Formula, Symmetry, Functional, Result
NpSi, Cmcm, r²SCAN, plasma frequency ω_p 2.08 eV; root-mean-square Fermi velocity 2.30 ×10⁵ m/s; ρ_0 × λ 27.8 ×10⁻¹⁶ Ω m²; smallest principal plasma frequency 1.79 eV; max. plasma freq. 2.21 eV; resistivity × MFP along the best axis 24.5 ×10⁻¹⁶ Ω m²
Hf2CuAl3, R-3m, r²SCAN, plasma frequency ω_p 3.75 eV; root-mean-square Fermi velocity 4.01 ×10⁵ m/s; ρ_0 × λ 14.9 ×10⁻¹⁶ Ω m²; smallest principal plasma frequency 3.70 eV; max. plasma freq. 3.85 eV; resistivity × MFP along the best axis 14.1 ×10⁻¹⁶ Ω m²
Ta5GaAlSn, No. 69, r²SCAN, plasma frequency ω_p 2.77 eV; root-mean-square Fermi velocity 2.97 ×10⁵ m/s; ρ_0 × λ 20.4 ×10⁻¹⁶ Ω m²; smallest principal plasma frequency 2.36 eV; max. plasma freq. 3.28 eV; resistivity × MFP along the best axis 16.2 ×10⁻¹⁶ Ω m²
RhIrPdPt, No. 160, r²SCAN, plasma frequency ω_p 6.50 eV; root-mean-square Fermi velocity 4.35 ×10⁵ m/s; ρ_0 × λ 5.95 ×10⁻¹⁶ Ω m²; smallest principal plasma frequency 5.26 eV; max. plasma freq. 7.04 eV; resistivity × MFP along the best axis 5.02 ×10⁻¹⁶ Ω m²
Hf2Au2Al, No. 65, r²SCAN, plasma frequency ω_p 4.30 eV; root-mean-square Fermi velocity 4.75 ×10⁵ m/s; ρ_0 × λ 13.6 ×10⁻¹⁶ Ω m²; smallest principal plasma frequency 3.16 eV; max. plasma freq. 5.50 eV; resistivity × MFP along the best axis 9.02 ×10⁻¹⁶ Ω m²
MoAl5, P321, r²SCAN, plasma frequency ω_p 3.06 eV; root-mean-square Fermi velocity 5.09 ×10⁵ m/s; ρ_0 × λ 29.2 ×10⁻¹⁶ Ω m²; smallest principal plasma frequency 2.31 eV; max. plasma freq. 3.38 eV; resistivity × MFP along the best axis 23.6 ×10⁻¹⁶ Ω m²
LaYAgZn, No. 99, r²SCAN, plasma frequency ω_p 3.52 eV; root-mean-square Fermi velocity 4.35 ×10⁵ m/s; ρ_0 × λ 18.0 ×10⁻¹⁶ Ω m²; smallest principal plasma frequency 3.26 eV; max. plasma freq. 3.65 eV; resistivity × MFP along the best axis 16.9 ×10⁻¹⁶ Ω m²
Ca3Rh2Pt2Ge4, No. 71, r²SCAN, plasma frequency ω_p 3.13 eV; root-mean-square Fermi velocity 4.43 ×10⁵ m/s; ρ_0 × λ 24.2 ×10⁻¹⁶ Ω m²; smallest principal plasma frequency 2.44 eV; max. plasma freq. 3.82 eV; resistivity × MFP along the best axis 17.5 ×10⁻¹⁶ Ω m²
Nb14WMo, No. 65, r²SCAN, plasma frequency ω_p 6.49 eV; root-mean-square Fermi velocity 4.86 ×10⁵ m/s; ρ_0 × λ 6.16 ×10⁻¹⁶ Ω m²; smallest principal plasma frequency 5.60 eV; max. plasma freq. 7.66 eV; resistivity × MFP along the best axis 4.48 ×10⁻¹⁶ Ω m²
Zr3AuN, No. 221, r²SCAN, plasma frequency ω_p 3.79 eV; root-mean-square Fermi velocity 4.16 ×10⁵ m/s; ρ_0 × λ 14.6 ×10⁻¹⁶ Ω m²
Sc5Pd2Bi, I4/mcm, r²SCAN, plasma frequency ω_p 1.76 eV; root-mean-square Fermi velocity 2.09 ×10⁵ m/s; ρ_0 × λ 35.7 ×10⁻¹⁶ Ω m²; smallest principal plasma frequency 1.60 eV; max. plasma freq. 2.05 eV; resistivity × MFP along the best axis 26.4 ×10⁻¹⁶ Ω m²
AlHf4N3, No. 194, r²SCAN, plasma frequency ω_p 3.03 eV; root-mean-square Fermi velocity 4.62 ×10⁵ m/s; ρ_0 × λ 25.8 ×10⁻¹⁶ Ω m²; smallest principal plasma frequency 2.90 eV; max. plasma freq. 3.27 eV; resistivity × MFP along the best axis 23.3 ×10⁻¹⁶ Ω m²